formula; space group; case; method; result
stannite Cu2CdSnTe4 (001); -; -; HSE06, with the vacuum from r²SCAN+rVV10; "ionization potential from the HSE06 hybrid functional 5.00 eV; HSE06 electron affinity of the most stable surface 4.13 eV"
TlGaO2; R32; (0001) surface; HSE06, with the vacuum from r²SCAN; "ionization potential from the HSE06 hybrid functional 5.80 eV; electron affinity χ calculated with HSE06 2.48 eV"
Tl2SrXeS2 (0001); R-3m; -; HSE06, with the vacuum from r²SCAN+rVV10; "ionization potential from the HSE06 hybrid functional 4.78 eV; electron affinity χ calculated with HSE06 1.99 eV"
Pb2TeI2 (0001); P-3m1; -; HSE06, with the vacuum from r²SCAN+rVV10; "ionization potential from the HSE06 hybrid functional 6.14 eV; electron affinity χ calculated with HSE06 4.14 eV"
TlAlO2 (0001); R32; -; HSE06, with the vacuum from r²SCAN; "ionization potential from the HSE06 hybrid functional 5.47 eV; electron affinity χ calculated with HSE06 2.07 eV"
Hg2SO4; P2/c; (102) surface; HSE06, with the vacuum from r²SCAN+rVV10; "ionization potential from the HSE06 hybrid functional 7.37 eV; HSE06 electron affinity of the most stable surface 4.02 eV"
PbYCuS3 (001); Pnma; against: CdTe; HSE06, as a correction to r²SCAN+rVV10; "ionization potential from the HSE06 hybrid functional 4.61 eV; electron affinity χ calculated with HSE06 2.12 eV"
PbSb2O6; P-31m; (0001) surface; HSE06, with the vacuum from r²SCAN+rVV10; "ionization potential from the HSE06 hybrid functional 6.09 eV; HSE06 electron affinity of the most stable surface 2.69 eV"